Compound & Space group & Case & Functional & Remark & Result \\
\hline
Sn2Ir & Fm-3m & point defect Ge_Sn, Ge doping level: 3.12% & PBEsol & doubtful & mean density of states in a window of roughly ±0.4 eV centred on EF 0.470 states/eV per atom \\
TaZr2S6 & - & point defect Ta_Zr[0] in a sheet, 27 atoms/cell & HSE06 & doubtful: the cells may differ in a second way, such as a distortion that only some of them made, so their differences needn't come from the stated change & mean density of states in a window of roughly ±0.4 eV centred on EF 0.133 states/eV per atom \\
Co7Hf4Ge6 & Im-3m & point defect Ta_Hf, 1 out of 8 & TM & - & mean density of states in a window of roughly ±0.4 eV centred on EF 0.584 states/eV per atom \\
Pd3IrNb4Si4 & Pm & point defect Ta_Nb (site 3 of 4), 1 out of 8 & HSE06 & - & mean density of states in a window of roughly ±0.4 eV centred on EF 0.371 states/eV per atom \\
Ga3RuSc3Ge2 & P31m & point defect Sc_i[0], 54 atoms/cell & r2SCAN & - & mean density of states in a window of roughly ±0.4 eV centred on EF 0.327 states/eV per atom \\
Al3C & R-3m & point defect Si_Al (12-fold site), 1 out of 21 & HSE06 & - & mean density of states in a window of roughly ±0.4 eV centred on EF 0.191 states/eV per atom \\
MgZr2Rh & P4mm & neutral Zr vacancy (4-fold site), 32-atom cell & PBEsol & - & mean density of states in a window of roughly ±0.4 eV centred on EF 0.736 states/eV per atom \\
Co3Fe & Pm-3m & - & AM05 & - & mean density of states in a window of roughly ±0.4 eV centred on EF 1.207 states/eV per atom; spin polarization near the Fermi level -41.48 %; max. atomic spin moment ms 2.534 Bohr magnetons \\